Computed values

- layered hexagonal AlN alloyed with B (16.7% of the cation sublattice), flat layers imposed, epitaxially strained to the (0001) plane of the wurtzite phase at -3% biaxial strain, single Al40B8N48 SQS: r²SCAN+rVV10 average AIM (Bader) charge of Al 2.51 e, average AIM (Bader) charge of B 2.30 e, average AIM (Bader) charge of N -2.47 e
- amorphous InGaZnO4, O atom (bonded to 2 In and 2 Zn; 2.78 Å from the defect) at interstitial H (charge -1; as H on metal; nearest metals Zn at 1.7 Å, In at 2.1 Å, Zn at 2.9 Å, Ga at 3.0 Å and In at 3.2 Å): r2SCAN (remark: not checked against measurements; a learned potential made the glass; usually not the lowest form at this charge; includes a lasting rearrangement of the glass; without the cell's charged background, about 0.2 eV higher per unit of positive charge; with the core hole its sign may differ) initial-state contribution to the O 1s binding energy shift from the average over O atoms in the defect-free film 0.30 eV, initial-state chemical shift of the O 1s XPS binding energy from the same atom's defect-free value 0.10 eV
- near-interface trivalent silicon (two N back bonds, one O back bond), Si4O5N2 on Si(001), 1.9 Å into the amorphous Si4O5N2 from interface 1, total charge 0, reaction: Si-H + HF → Si-F + H2: r2SCAN (remark: one path at one site in one model; not checked against measurements) reactant-state energy measured from the neutral passivated site and a gas-phase HF molecule at infinite separation -0.36 eV, saddle-point energy measured from the neutral passivated site and a gas-phase HF molecule at infinite separation 1.26 eV, EFS relative to isolated neutral passivated site + HF(g) -1.42 eV, reaction energy from isolated reactants to isolated products -1.39 eV
- B at the Σ9 (114)[1-10] symmetric tilt grain boundary in bcc Mo, interstitial, 2.37 solute atoms per nm²: PBEsol + Landauer transport (remark: the same calculation in r2SCAN missed its lab check on pure metals' clean boundaries) solute-induced increase in specific grain boundary resistance 0.028 fΩ m², area-specific resistance 0.869 fΩ m², mean electron reflectivity 52.4 %, Landauer G/A 0.6032 ×10¹⁵ S/m²
- bare (001) face of tetragonal-phase SrTiO3, terminated by a SrO plane, etch step SF4(g) → F (on 2 Sr) + F (on 3 Sr and 1 Ti) + SF2 (on 2 O and 2 Sr) (SF4 breaking its S-F bond), 1.21 nm² slab cell: HSE06-D3(BJ)//r²SCAN+rVV10 (remark: not checked against measurements) ΔE from the separated reactants to the product -4.77 eV
- solid Ga(C9H22N3Si)(Me)2 (C9H22N3Si has SMILES [CH2-][Si](C)(C)C1N(C)CN(C)CN1C), molecular solid, P21/c, 4 f.u. per primitive cell: r²SCAN+rVV10//rev-vdW-DF2 (remark: the same calculation in rev-vdW-DF2 missed its lab check on differences between like compounds) E_sub (no ZPE or thermal corrections) 116.6 kJ mol⁻¹, ΔH_sub(298 K) estimated as ΔE_static − 2RT 111.6 kJ mol⁻¹
- gas-phase dissociation MgMeCl⁻ → MgCl + CH3⁻: ωB97M-V//ωB97X-D3(BJ) (remark: not checked against measurements) E_diss at 0 K 3.16 eV
- α-cristobalite SiO2(101) with 2.4 OSiMe3 and 2.4 OH per nm², O atom (in C2H4O; bonded to C, and to Si of the surface; accepting an H bond from O) of reacted MeCHO (turned into C3H7O (with CH3 from the slab, on Si)), coverage 0.61 per nm²: HSE06 ΔSCF on r²SCAN+rVV10 geometries (remark: its lab check passed, but had no case like this; one of several forms of this termination; other products may be lower) binding energy Eb of the oxygen 1s level with respect to the vacuum level of the surface without adsorbates (calibrated to one measured line) 536.91 eV, O 1s binding energy shift relative to the substrate peak -0.32 eV
- CsCl-type ruthenium aluminide, palladium at the ruthenium position (PdRu): RPBE (remark: not checked against measurements) one third of the trace of the isotropic elastic dipole tensor, Tr(P)/3 (positive if the defect expands the lattice) 1.5 eV
- tetragonal PbTiO3 (space group P4mm), Al on Pb's site: DD-RSH-CAM (remark: this method missed its lab check) (+/0) donor level above the valence band 2.84 eV, (+/0) donor level below the conduction band 1.04 eV
- thermal ALD of ruthenium on Ru(0001) with RuCp(CO)2Et as the precursor and CH3CH2OH as the co-reactant, doses: 10 Pa for 2 s then 100 Pa for 10 s, with 5 s purges: a mean-field microkinetic model on RPBE//rev-vdW-DF2 (worse than guessing on published processes) (remark: this model missed its lab check; the model has no sink for the precursor's carbon, so any that stays limits growth; no growth of Ru, with solid C favoured; that may be false, as this functional puts deposition too far uphill; not yet steady) net Ru atom uptake per ALD cycle at 100 °C 0.012 atoms/nm², net Ru atom uptake per ALD cycle at 200 °C 0.00 atoms/nm²
- polar orthorhombic (Pca21) Hf0.5Zr0.5O2, (011) film, -3% biaxial strain, one Hf16Zr16O64 SQS: r²SCAN+rVV10 (remark: not checked against measurements) theoretical band gap Eg 4.51 eV
- a-Al2O3 (7.2 OH/nm²), bis(ethylcyclopentadienyl)ruthenium adsorbed on a full inhibitor layer of (dimethylamino)trimethylsilane (bound by SiMe3(NMe2) + H* → SiC3H9* + C2H7N; 2.7 per nm²), in-plane cell area 1.11 nm², pressure of the gas 10 Pa: transition-state theory on r²SCAN+rVV10 (remark: not checked against measurements; one patch of a glass that a learned potential made; the slab has a lower form; with estimated vibrations) log10(equilibrium coverage) of the molecularly adsorbed species at 250 °C, as a fraction of sites and with reactions neglected -7.9
- one Pt atom on a free-standing 1H-WSe2 sheet with an O impurity on one Se site of the upper surface: rev-vdW-DF2 on r²SCAN+rVV10 geometries (remark: not checked against measurements) through-sheet diffusion barrier from above, starting at the landing site 2.39 eV, through-sheet diffusion barrier from below, starting at the landing site 2.59 eV
- Si–O bond cleavage by aqueous H2PO4⁻ in the low-k organosilicate cluster model Si(CH3)3-OSiH3, explicit solvation by 3 extra waters, 1 molar etchant, direct channel, not via an adduct: PBE0-D3(BJ)/SMD//B3LYP-D4 (remark: this method missed its lab check; the change with temperature is unreliable) log10 of the per-bond transition state theory rate in s⁻¹ at 80 °C in 1 M etchant -6.4, log10 of the per-bond transition state theory rate in s⁻¹ at 160 °C in 1 M etchant -4.6
- gaseous GaBr2⁻, singlet, anion of: gallium dibromide: ωB97X-D3(BJ) gallium–bromine distance (centre to ligand) 2.521 Å, bond angle ∠(Br–Ga–Br) 98 degrees
- wurtzite AlN with Mg on 8.33% of the cation sites and Ta on 4.17% of the cation sites, stress-free, one quasi-random Al42Mg4Ta2N48 cell: r²SCAN+rVV10 N effective coordination number 3.9, d_mean(N), bond length 1.903 Å
- hydroxylated β-Ga2O3(010), with 5.8 terminal OH and 5.8 bridging OH per nm², etch step *Ga + *OH + HCl(g) → *Ga-Cl + H2O(g) (HCl turning OH into H2O), A_cell = 1.37 nm²: HSE06-D3(BJ)//r²SCAN+rVV10 theoretical thin-slab energy gap before the reaction step, taking surface states into account 4.62 eV, slab valence band maximum (VBM) including surface states, relative to vacuum, before reaction -7.80 eV, slab LUMO energy vs. vacuum before the reaction step -3.18 eV, theoretical post-step slab gap (thin slab, incl. surface states, free of gaseous products) 4.36 eV, vacuum-aligned highest occupied level of the product slab, free of gaseous products -8.11 eV, E_LUMO − E_vac of the slab (after the step, any gaseous product desorbed) -3.75 eV
- amorphous Si3N4 with 4.3 NH2 and 4.3 NH per nm², reaction N-H* + HfCp2Me2 → N-Hf(C5H5)2Me* + CH4 (HfCp2Me2 = bis(cyclopentadienyl)dimethylhafnium) at a full inhibitor layer of acetic acid (bound by AcOH + NH2* → C2H3O2* + NH3; 4.3 per nm²), 1.16 nm² cell, gas at 10 Pa: transition-state theory on HSE06-D3(BJ)//r²SCAN+rVV10 (remark: not checked against measurements; from a constrained structure, not a true saddle; its edge-sharing tetrahedra may be unusually reactive; one patch of a glass that a learned potential made; the slab has a lower form; with estimated vibrations) log10(net TOF / s⁻¹) at 150 °C, without competing reactions -16.4, log10(net TOF / s⁻¹) at 250 °C, without competing reactions -13.8, log10(net TOF / s⁻¹) at 350 °C, without competing reactions -12.1
- ruthenium monosilicide (space group Pm-3m), carbon trapped by the silicon vacancy, 1 Si and 4 Ru around the carbon atom: r²SCAN+rVV10 on rescaled r²SCAN geometries (remark: not checked against measurements) Eb of interstitial C to the vacancy (no ZPE, Eb > 0 for attraction) 0.91 eV, zero-point-corrected vacancy binding energy E_bind of interstitial C (ZPE from r2SCAN, positive when binding is favorable) 0.92 eV
- clean Cu(111), reaction MoCl5 → MoCl4* + Cl* at a full inhibitor layer of butanethiol (bound by BuSH → C4H9S* + ½ H2; 6.1 per nm²), less one molecule per cell,, in-plane cell area 1.48 nm²: optB88-vdW//r²SCAN+rVV10 (remark: not checked against measurements; includes a rearrangement of the surface; the inhibitors move aside, over an unknown barrier; the top may be a constrained point on the way into the layer) saddle-point energy relative to the isolated reactants -1.00 eV, ΔE‡ shift of the TS level by the inhibitor (inhibited − uninhibited, best site on each) 1.45 eV
- Mo(N(CH3)2)4 + SiH4 → Mo(N(CH3)2)3(SiH3) + HN(CH3)2 (silylation, gas phase): PW6B95-D3(BJ)//ωB97X-D3(BJ) (ωB97X-V for some structures) (remark: not checked against measurements) singlet TS enthalpy relative to isolated reactants (T = 298 K) 108.2 kJ mol⁻¹
- fragmentation of an isolated SiH3(NH2) molecule into SiH3⁻ and NH2 upon electron attachment: CCSD(T)//ωB97X-D3(BJ) (remark: not checked against measurements) thermochemical reaction threshold ΔE(0 K) 2.96 eV
- gas-phase ion-pair formation e⁻ + GaMe3(SMe2) → GaMe2(SMe2)⁺ + CH3⁻ + e⁻: r²SCAN-D4//ωB97X-D3(BJ) (remark: not checked against measurements) thermochemical reaction threshold ΔE(0 K) 8.11 eV
- bare Rh(111), C atom (in CH3; bonded to 3 H, and to 3 Rh of the surface) of reacted ZnMe2 (split into CH3Zn (on Rh) and CH3 (on Rh)), coverage 1.01 per nm²: r²SCAN+rVV10 (remark: other products may be lower) interatomic distance between bonded C and H atoms 1.12 Å, minimum C–Rh bond distance to the substrate 2.23 Å, longest C–Rh bond length to the surface 2.25 Å, z − z(top heavy atom of the adsorbate-free surface) 1.7 Å
- aqueous conversion of [In(C2H3O2)2(H2O)4]⁺ (octahedral, singlet, ligand bound by 2 carboxyl O) to [In(C2H3O2)2(H2O)5]⁺ (pentagonal bipyramidal, singlet, ligand bound by 2 carboxyl O), balanced by liquid water; ligand, in any protonation state: acetate: r²SCAN-D4/SMD//B3LYP-D4 with no outer waters (remark: not checked against measurements) ΔG° at 25 °C 18.4 kJ mol⁻¹
- amorphous mixed oxide of indium, gallium and zinc in the atomic proportions 3:1:2, O atom (bonded to 1 In, 1 Ga and 2 Zn; 2.61 Å from the defect) at interstitial H (charge -1; as H on metal; nearest metals In at 1.7 Å, Ga at 1.9 Å, Zn at 2.9 Å, Ga at 3.0 Å and Ga at 3.2 Å): r2SCAN (remark: such values missed their lab check; a learned potential made the glass; usually not the lowest form at this charge) nuclear quadrupole coupling constant C_Q of ¹⁷O -2.91 MHz, quadrupole asymmetry parameter η 0.41
- the gas-phase dissociative electron attachment e⁻ + SiF4(NH3) → SiF3(NH3) + F⁻: CCSD(T)//ωB97X-D3(BJ) (remark: not checked against measurements) thermochemical reaction threshold ΔE(0 K) 3.61 eV
- clean W(110), reaction Ru(tmm)(CO)3 → C7H5O3Ru* + H* (by C-H scission; Ru(tmm)(CO)3 = tricarbonyl(trimethylenemethane)ruthenium) at a full inhibitor layer of butanal (bound by butanal → C4H7O* + ½ H2; 4.0 per nm²), in-plane cell area 1.48 nm²: r²SCAN+rVV10 (remark: an unconfirmed saddle; the inhibitors move aside, over an unknown barrier) partial charge of the reacting C atom at the transition state from Bader analysis -0.59 e, partial charge of the reacting H atom at the transition state from Bader analysis -0.17 e
- *AlFI2 → *AlI2 + *F on the Al/Rh-terminated RhAl(110) facet: harmonic transition-state theory on rev-vdW-DF2 (remark: this method missed its lab check on barriers; a bond is so stretched that an adsorbate may be little more than its pieces; only an estimate, as no saddle converged) log₁₀ of the forward rate constant kf (s⁻¹) at 200 °C -1.9, log₁₀ of the forward rate constant kf (s⁻¹) at 300 °C 0.6, log₁₀ of the forward rate constant kf (s⁻¹) at 400 °C 2.4
- amorphous In-Ga-Zn oxide (In:Ga:Zn = 1:1:4), 10 non-hydroxyl O atoms (those within 4 Å of the defect) at interstitial H (charge +1; as a hydroxyl; nearest metals Zn at 2.3 Å, Zn at 2.4 Å, Zn at 2.4 Å, Zn at 2.6 Å and Zn at 2.7 Å): r2SCAN (remark: not checked against measurements; a learned potential made the glass; includes a lasting rearrangement of the glass; without the cell's charged background, about 0.2 eV higher per unit of positive charge) average initial-state O 1s core-level binding energy shift relative to the same atoms in the defect-free structure -0.04 eV
- gas-phase reaction GaMe2(dmae) → GaMe2 + dmae, dmae: 2-dimethylaminoethoxo: a collision-limit estimate on ωB97M-V//PBE0-D3(BJ) (remark: not checked against measurements) log10 of an upper bound on the high-pressure rate constant in s⁻¹ at 200 °C -30.0, log10 of an upper bound on the high-pressure rate constant in s⁻¹ at 300 °C -21.2, log10 of an upper bound on the high-pressure rate constant in s⁻¹ at 400 °C -15.0